IrP₃Si₃ in P1, no. 1 / r²SCAN / elastic tensor component C45: -15.3 GPa / elastic tensor component C46: 13.5 GPa / elastic tensor component C56: 12.9 GPa
FeKS₃Ta in P2₁/m, no. 11 / r²SCAN / Fe-site μ_spin magnitude (incl. SOC): 2.61 μB / Ta-site μ_spin magnitude (incl. SOC): 0.38 μB